DFT results

crystal, space group, functional, direction-averaged hole mass mh (harmonic mean) [mₑ], Hill-averaged shear modulus GH [GPa], VRH Young's modulus [GPa], polycrystalline Poisson's ratio ν (Hill average), longitudinal wave speed cL in a polycrystal [km s⁻¹]
MgGa4O7, C2/c, GGA-PBEsol, 1.319, 43.49, 116.3, 0.338, 6.168